Simulation summary

With DFT-PBEsol, we obtain for ordered YSc0.5Ga0.5N2 in C2/m an enthalpy of formation of -1.37 eV/atom.
Calculations on YHf4Co5 in P4/mmm with MACE-MPA-0 (machine-learned potential) yield an enthalpy of formation of -0.35 eV/atom.
With vdW-DF2, we obtain for AgCu4Al2 in I4/mmm (remark: doubtful: it includes the strain energy of another functional's geometry) an enthalpy of formation of -0.04 eV/atom.
Calculations on V3Mo8 in C2/m with SevenNet-l3i5 (machine-learned potential) yield an enthalpy of formation of -0.05 eV/atom.
Calculations on BaCu2Si in P6_3/mmc with SG4 (remark: doubtful: it includes the strain energy of another functional's geometry) yield an enthalpy of formation of -0.29 eV/atom.
Calculations on YScAsTe in R3m with r2SCAN+D3(BJ)-ATM yield an enthalpy of formation of -1.64 eV/atom.
Calculations on NaLi2Nb3Rh3In3 in Imm2 with DFT-r2SCAN yield an enthalpy of formation of -0.32 eV/atom.
Calculations on AgTlO2 in R-3m with AM05 (remark: doubtful: it includes the strain energy of another functional's geometry) yield an enthalpy of formation of -0.49 eV/atom.
Calculations on LaBiO2Te in P2_1/m with DFT-r2SCAN yield an enthalpy of formation of -2.12 eV/atom.
Calculations on ZrPtNi2Pd2 in Imm2 with SevenNet-l3i5 (machine-learned potential) yield an enthalpy of formation of -0.44 eV/atom.
Calculations on SrB2C2 in I4/mcm with DFT-r2SCAN yield an enthalpy of formation of -0.42 eV/atom.
Calculations on BaPd2Ga in P6_3/mmc with MACE-MPA-0 (machine-learned potential) yield an enthalpy of formation of -0.66 eV/atom.
With rVV10, we obtain for a freestanding sheet of VSe2 in P6_3/mmc (1 layer thick) an enthalpy of formation of -0.54 eV/atom.
With DFT-PBEsol, we obtain for HfTi2Ge2 in P4/mbm an enthalpy of formation of -0.72 eV/atom.
Calculations on ordered TiGe0.5Si1.5 in Pmm2 with r2SCAN+D3(BJ)+SOC yield an enthalpy of formation of -0.36 eV/atom.
Calculations on MnRhAs in P6_3mc with PET-OMat-S (machine-learned potential) yield an enthalpy of formation of -0.27 eV/atom.
With rev-vdW-DF2, we obtain for Ti2Sn3S4Se6 in Cm (remark: doubtful: it includes the strain energy of another functional's geometry) an enthalpy of formation of -0.72 eV/atom.
With DFT-PBEsol, we obtain for CaHSBr in P6_3mc an enthalpy of formation of -1.42 eV/atom.
With DFT-PBEsol, we obtain for CrP4 in C2/c an enthalpy of formation of -0.38 eV/atom.
Calculations on BeAg2SnS4 in I-42m with mBEEF (remark: doubtful: it includes the strain energy of another functional's geometry) yield an enthalpy of formation of -0.48 eV/atom.
Calculations on PbSnBeSe3 in P2_1/m with DFT-PBEsol yield an enthalpy of formation of -0.49 eV/atom.
With SevenNet-0 (machine-learned potential), we obtain for ordered Hg0.5Zn0.5Te in I-42d an enthalpy of formation of -0.34 eV/atom.
With DFT-PBEsol, we obtain for Y3IrPd2Al3 in P-62m an enthalpy of formation of -0.89 eV/atom.
Calculations on Fe2Si in P-62m with r2SCAN+rVV10 (remark: doubtful: it includes the strain energy of another functional's geometry) yield an enthalpy of formation of -0.24 eV/atom. When Fe2Si (phase not stated) is measured, the formation enthalpy is -77.9 kJ/mol.
Calculations on BaAuGa in P213 with PET-OMAD-S (machine-learned potential) yield an enthalpy of formation of -0.62 eV/atom.
Calculations on ordered SrCaMg0.5Cd0.5P2 in Cm with DFT (LDA) (remark: doubtful: it includes the strain energy of another functional's geometry) yield an enthalpy of formation of -1.06 eV/atom.
With DFT (LDA), we obtain for ordered AlP0.25As0.25Sb0.5 in Amm2 (remark: doubtful: it includes the strain energy of another functional's geometry) an enthalpy of formation of -0.29 eV/atom.
Calculations on K3NaOBr2 in I4mm with MACE-MPA-0 (machine-learned potential) yield an enthalpy of formation of -1.54 eV/atom.
Calculations on ordered Mg0.5Cd1.5Sc3Ag in I4mm with MACE-MPA-0 (machine-learned potential) yield an enthalpy of formation of -0.25 eV/atom.
With DFT-PBEsol, we obtain for ordered Ga0.25Al0.75Sb0.5As0.5 in Amm2 an enthalpy of formation of -0.23 eV/atom.
Calculations on Ga2Al2B3As7 in I-4m2 with DFT-r2SCAN yield an enthalpy of formation of -0.16 eV/atom.
With PBEsol+D3(BJ), we obtain for Sn4Se3S2 in Cm (remark: doubtful: it includes the strain energy of another functional's geometry) an enthalpy of formation of -0.45 eV/atom.